4H-InN in P63mc by r²SCAN → shear modulus μ 56 GPa, Young's modulus of elasticity 148 GPa
hexagonal La3Ni2RuAl3 (11-21) in P-62m, #189, spin-paired calculation by r²SCAN → surface formation energy 1.1 J/m^2